Simulation summary

Crystal  Symmetry  Case  Theory  Remark  Result  lab value
Hg4ZnSe4Te  Imm2, orthorhombic  -  DFT-PBEsol  without LO-TO splitting  top optical phonon 189 cm-1  -
LaPt5Al2  I4/mmm, tetragonal  -  PET-OMat-S (machine-learned potential)  -  lowest optical phonon at the zone centre (negative if imaginary) 60.82 cm⁻¹  -
wurtzite zinc monoselenide  -  -  DFT-HSE06  -  calculated smallest direct gap 2.558 eV  band gap = 2.8 eV (wurtzite, 0 K, direct)
GeB2ZrS3O3  P1  -  DFT-PBEsol  -  lowest optical phonon at the zone centre (negative if imaginary) 54.45 cm⁻¹; mean electronic relative permittivity 5.573; long-wavelength refractive index (mean over directions) 2.361  -
BeCd3Se2Te2  Pmm2, orthorhombic  -  PBEsol+D3  -  calculated smallest direct gap 0.601 eV  -
lead hafnium oxide  R3c, rhombohedral  -  DFT-PBEsol  -  shear modulus (Hill average) 65.36 GPa; Young's modulus (Hill average) 167.3 GPa; elastic constant C11 250.5 GPa; elastic constant C12 113.5 GPa; elastic constant C13 70.28 GPa; elastic constant C33 168.5 GPa  -
Ga2AlSb3  Cmc21  -  BEEF-vdW  doubtful: the gap is so narrow that the bands may be crossed or inverted  calculated smallest direct gap 0.104 eV  -
C15 LaCo2  -  -  DFT-PBEsol  -  net moment 0.09 μB/atom  -
TiCo2Pt  P4/mmm, tetragonal  under biaxial strain of -2.25% in the (001) plane, other dimensions fixed  WC  -  calculated band gap 0.00 eV  -
MgCdSi2SbAs3  P1  -  DFT-PBEsol  -  volume 24.9 Å³/atom  -
TaW3Mo4  Pmmm, orthorhombic  (100) plane strained biaxially by -0.75%  DFT-r2SCAN  without LO-TO splitting  top optical phonon 278 cm-1  -
TiMoGe2Si2  Amm2, orthorhombic  under uniaxial strain of -1% in the [001] direction  DFT-r2SCAN  without LO-TO splitting  top optical phonon 339 cm-1  -
WAl  P-1, triclinic  -  HSE12s  -  calculated band gap 0.00 eV  -
Ni2Al  Cmc2_1, orthorhombic  -  r2SCAN+rVV10  -  density of states within about 0.2 eV of the Fermi level 0.716 states/eV per atom  -
Sr4PN3  Cm, monoclinic  -  HISS  doubtful: it relaxed to a cell whose proportions differ from the given one's by over 8%  calculated band gap 0.50 eV  -
V4Rh4Ga2BiSb  I-4, tetragonal  -  PET-MAD-S 1.6 (machine-learned potential)  -  energy of formation -0.29 eV/atom  -